Computed values

| compound | space group | case | theory | remark | result |
|---|---|---|---|---|---|
| unmodified nickel (111) | - | ordered monolayer of C6H6O (R-OH → RO* + ½ H2, R = phenyl), 3.85 molecules per nm², 2 per cell | rev-vdW-DF2 | not checked against measurements | work function of the uncoated surface 5.36 eV |
| Bi3SbTe6 | R-3m, #166 | As replacing Te (AsTe), an ordered alloy, on the 6c site with 3 Bi neighbours at a mean 3.07 Å | r²SCAN+rVV10 with HSE06 band edges | this method missed its lab check | highest stable charge 0.00 e; lowest stable charge -1 e |